Computed values

WCl5 + SiH3N(CH3)2 → W(N(CH3)2)Cl4 + SiH3Cl (ligand exchange, gas phase) was studied in PBE0-D3(BJ)//ωB97X-D3(BJ) (remark: not checked against measurements; strong spin-orbit coupling is left out), where its doublet TS enthalpy relative to isolated reactants (T = 298 K) equals -5.4 kJ mol⁻¹.
Within r2SCAN-D4//ωB97X-D3(BJ), the gas-phase ligand exchange Pt(MeCp)(CH3)3 + AlI3 → Pt(MeCp)(CH3)2I + Al(CH3)I2 (remark: not checked against measurements) is found to have a H(TS) − H(separated reactants) at 298 K on the singlet (S = 0) surface of 50.9 kJ mol⁻¹.
the addition channel of the gas-phase MoO2Br2 + NH3 reaction leading to MoO(NH2)(OH)Br2 was studied in PW6B95-D3(BJ)//ωB97X-D3(BJ) (remark: not checked against measurements), where its H(TS) − H(separated reactants) at 298 K on the singlet (S = 0) surface equals 96.4 kJ mol⁻¹.
the gas-phase reaction In(OMe)3 → InH(OMe)2 + HCHO was studied in CCSD(T)//PBE0-D3(BJ) (remark: not checked against measurements), where its ΔH‡_298K for a single step equals 137.9 kJ mol⁻¹.
Within ωB97M(2)//PBE0-D3(BJ), the gas-phase reaction SiPh(OMe)3 + NH3 → Si(NH2)(OMe)3 + C6H6 (remark: not checked against measurements; the barrier from the reactants' complex may be much higher) is found to have a Δ‡H (one step, 298 K, from separated reactants) of 189.9 kJ mol⁻¹.
the bimolecular oxidative-addition reaction between IrCl3(g) and NH3(g) producing IrH(NH2)Cl3(g) was studied in ωB97M-V//ωB97X-D3(BJ) (remark: this method missed its lab check on activation energies; strong spin-orbit coupling is left out), where its 298 K activation enthalpy for the triplet channel measured from the separated-reactant asymptote equals -5.2 kJ mol⁻¹.
Within ωB97M-V, the gas-phase reaction InH2(tBu) → InH + isobutane (remark: not checked against measurements; spin-contaminated) is found to have a ΔH‡_298K for a single step of 202.2 kJ mol⁻¹, a single-step barrier height in Gibbs free energy at 298 K and 1 bar of 198 kJ mol⁻¹, a single-step barrier height in Gibbs free energy at 500 K and 1 bar of 196 kJ mol⁻¹, a single-step barrier height in Gibbs free energy at 700 K and 1 bar of 195 kJ mol⁻¹ and a single-step entropy of activation, ΔS‡, at 298 K and 1 bar of 13 J/(mol K).
Within ωB97M-V//ωB97X-D3(BJ), the gas-phase proton-transfer reaction WF6 + HCl → WClF5 + HF (remark: this method missed its lab check on activation energies; part of the path wasn't followed, so the barrier may be higher) is found to have a H(TS) − H(separated reactants) at 298 K on the singlet (S = 0) surface of 106.0 kJ mol⁻¹.